With PBE0+D3(BJ)-ATM, we obtain for AlGaV2Se8 in C2 a theoretical minimum direct band gap of 1.601 eV.
With GGA-PBE, we obtain for hexagonal AlMoCo6 in No. 187 (-0.8% equibiaxial strain in (11-20)) a net magnetization of 0.60 μB per atom.
Calculations on Ge3SiO8 in C2/m with GW (G0W0@PBE) yield a theoretical electronic band gap of 4.71 eV.
With GGA-PBEsol, we obtain for marcasite-type OsSb2 (ε_[100] = -2%, uniaxial) an average electron effective mass of 0.76 m_0.
With Stillinger-Weber (force field), we obtain for rhombohedral Hg5Se2Te3 in No. 160 a G_Hill of 15.73 GPa, an E_Hill of 42.32 GPa, an elastic constant C11 of 68.72 GPa, an elastic constant C12 of 35.48 GPa, an elastic constant C13 of 32.76 GPa and an elastic constant C33 of 71.12 GPa.
With DFT-LDA, we obtain for trigonal SnSiGe2 in No. 156 (-1% equibiaxial strain in (0001)) a density of electronic states g(E) within roughly 0.2 eV on either side of the Fermi level of 0.074 states/eV per atom, an energy difference ΔE with respect to the unstrained lattice of 2.426 meV/atom and an average in-plane stress (tensile positive) of -1.628 GPa.
With r2SCAN meta-GGA, we obtain for monoclinic K2FeF5 in No. 12 a maximum site-projected spin moment of 4.250 Bohr magnetons. In experiments on K2FeF5 (Pna21), the ordered moment is 3 μB (for Fe, extrapolated to 0 K).
With LDA+U, we obtain for orthorhombic TiVO4 in No. 65 (ε_[010] = -3%, uniaxial) a net magnetization of 0.17 μB per atom.
With GGA-PBE, we obtain for a two-dimensional (2D) nanosheet of As4S3Se3 an average nearest-neighbor distance of 2.432 Å, a height difference Δz between the highest and lowest atoms of 5.733 Å, a lattice parameter along the a axis of 3.690 Å, a lattice parameter b of 9.483 Å and an average As-site bond length (first coordination sphere) of 2.498 Å.
Calculations on L12 MnPd3 in No. 221 with GGA-PBE yield a density of electronic states g(E) within roughly 0.2 eV on either side of the Fermi level of 0.958 states/eV per atom, a DOS spin polarization near EF of -14.95 %, a G_Hill of 58.59 GPa, an E_Hill of 155.8 GPa, an elastic constant C11 of 197.0 GPa and an elastic constant C12 of 129.7 GPa.
With GGA-PBE, we obtain for rhombohedral TiHfCN in No. 160 (ε_[11-20] = -0.5%, uniaxial) a cell volume per atom of 11.0 Å3/atom.
With PBE+D3(BJ), we obtain for monoclinic Se2S in No. 5 (-1% equibiaxial strain in (001)) a theoretical electronic band gap of 0.87 eV.